DFT results

PBEsol predicts that a neutral K vacancy in KB2TaO6 (#31) (40 atoms per supercell, pure elements as reference) has an E_form of 5.0 eV.
SOGGA predicts that a neutral La vacancy in LaCu4AsP2 (#129) (32 atoms per supercell, pure elements as reference) (remark: doubtful: it includes the strain energy of another functional's geometry) has an E_form of 4.3 eV.
r2SCAN predicts that a neutral In vacancy (site 1 of 3) in In3Ga4AsSb6 (#8) (42 atoms per supercell, pure elements as reference) has an E_form of 2.0 eV.
PBEsol predicts that a neutral Zn vacancy in CoPd6Zn (#123) (32 atoms per supercell, pure elements as reference) has an E_form of 2.6 eV.
PET-OMAD-S (machine-learned potential) predicts that a neutral Pd vacancy (site 3 of 3) in Pd5Au2Cu (Pbam) (32-atom cell, from the pure elements) has an E_form of 1.3 eV.
HSE06 predicts that a neutral S vacancy (site 3 of 3) in Ba6PtS5 (#12) (36 atoms per supercell, pure elements as reference) (remark: doubtful: it includes the strain energy of another functional's geometry) has an E_form of 4.8 eV.
PBEsol predicts that a neutral Mg-on-Zr antisite defect in MgZrCu4 (#216) (24 atoms per supercell, pure elements as reference) has an E_form of 0.1 eV.
SevenNet-0 (machine-learned potential) gives a neutral Li interstitial in K6O2ClBr (Cmmm) (30-atom cell, from the pure elements) an E_form of -0.2 eV.
MACE-MPA-0 (machine-learned potential) gives a neutral O vacancy (site 1 of 4) in lanthanum orthoniobate (#4) (24 atoms per supercell, pure elements as reference) an E_form of 5.4 eV.
r2SCAN gives a neutral Sr-on-Ca antisite defect (site 2 of 3) in SrCa5Ag6 (#10) (24 atoms per supercell, pure elements as reference) an E_form of 0.1 eV.
MACE-MPA-0 (machine-learned potential) predicts that a neutral As vacancy in Mg4Rh7As6 (#229) (34 atoms per supercell, pure elements as reference) has an E_form of 2.3 eV.
r2SCAN gives a neutral Ca vacancy (next to 6 Ca and 6 Sr) in Sr2Ca4La (#156) (28 atoms per supercell, pure elements as reference) an E_form of 1.2 eV.
HSE06+D3(BJ) predicts that a neutral Se vacancy (site 5 of 5) in ZrTa2Pt2Se10 (#164) (45 atoms per supercell, pure elements as reference) (remark: doubtful: it includes the strain energy of another functional's geometry) has an E_form of 2.5 eV.
PBEsol predicts that a neutral Ga vacancy (next to 7 Ga, 2 Ni and 2 Sc) in Sc2CoNiGa10 (#123) (28 atoms per supercell, pure elements as reference) has an E_form of 1.1 eV.
LDA gives neutral O in an interstitial position in InAl5P2As4 (#6) (24 atoms per supercell, pure elements as reference) (remark: doubtful: it includes the strain energy of another functional's geometry) an E_form of -2.7 eV.
PBEsol predicts that a neutral Cd vacancy in Cs2AuCdO (P-1) (30-atom cell, from the pure elements) has an E_form of 1.4 eV.